Computed values

r²SCAN+rVV10 gives Ba₂GeSb₂ (P2₁/c) a formation energy of -0.98 eV atom⁻¹.

DFT (r2SCAN) predicts that TaBaRbS₄ (Pnma) has a formation energy of -1.74 eV atom⁻¹.

DFT (r2SCAN) gives Y3TaO7 (C2221) a formation energy of -3.71 eV atom⁻¹.

hybrid DFT (HSE06) gives BeDyCsTe₃ (Cmcm) a formation energy of -1.22 eV atom⁻¹.

r²SCAN+U+rVV10 gives Mo₇WBr₁₆Cl₈ (Cm) a formation energy of -0.97 eV atom⁻¹.

r²SCANh gives Ag4ScGa3(SO4)8 (C2/m) a formation energy of -1.57 eV atom⁻¹.

r²SCAN+rVV10 predicts that RhZnB₄C₁₆N₁₆ (C2/m) has a formation energy of 0.25 eV atom⁻¹.

DFT (r2SCAN) predicts that Cu₂MgBa₂ (Immm) has a formation energy of 0.03 eV atom⁻¹.

HSE06+D3 gives BaAs₂F₁₂ (P-4m2) a formation energy of -2.64 eV atom⁻¹.

DFT (r2SCAN) gives AlLiGeSe₄ (I-4) a formation energy of -0.84 eV atom⁻¹.

r²SCANh gives Ga₉Cd₁₆Ag₇S₃₂ (Cm) (NM calculation) a formation energy of -0.74 eV atom⁻¹.

DFT (r2SCAN) predicts that CrScC₂ (P6₃/mmc) has a formation energy of -0.39 eV atom⁻¹.